{"formula": "ScRu", "case": "(110)-oriented slab, about 9 Å thick", "xc": "r2SCAN", "remark": "doubtful: the average over energy may be far from the value at the Fermi level itself, and can even change the other way", "density of electronic states g(E) within roughly 0.2 eV on either side of the Fermi level [states/eV per atom]": 0.798}